Simulation summary

DFT-r2SCAN gives Au5Ca6Sb (Immm) a ΔHf of -0.9 eV per atom.

r2SCAN+U gives SrCuS2O8 (P-1) a ΔHf of -1.9 eV per atom.

DFT-r2SCAN predicts that Ag3Zn2Al (P4/mmm) has a ΔHf of 0.0 eV per atom.

DFT-r2SCAN gives AlAu3Sc2 (P-3m1) a ΔHf of -0.8 eV per atom.

DFT-r2SCAN predicts that HgRbF5 (C2/m) has a ΔHf of -1.7 eV per atom.

DFT-r2SCAN gives Ni5BaSb2 (Immm) a ΔHf of -0.1 eV per atom.

DFT-r2SCAN predicts that Ni4Ti5P4 (I4/m) has a ΔHf of -1.1 eV per atom.

DFT-r2SCAN gives Ag7Sr2 (R-3m) a ΔHf of -0.2 eV per atom.

DFT-r2SCAN gives AlAg4Y5 (P4/mmm) a ΔHf of -0.4 eV per atom.

r2SCAN+U gives WFr3F7 (P4/mbm) a ΔHf of -2.9 eV per atom.

DFT-r2SCAN gives La2Ag2Al3 (C2/m) a ΔHf of -0.4 eV per atom.

r2SCAN+rVV10 gives AgCsS4 (P2_12_12_1) a ΔHf of -0.5 eV per atom.

r2SCAN+rVV10 gives Pb3Tl5Cl12 (P-62m) a ΔHf of -1.2 eV per atom.

DFT-r2SCAN gives SnAu2Sr2 (C2/c) a ΔHf of -0.8 eV per atom.

r2SCAN+rVV10 gives PaYSr2P4 (P2/m) a ΔHf of -1.5 eV per atom.

DFT-r2SCAN gives K2SbClF6 (P1) a ΔHf of -2.6 eV per atom.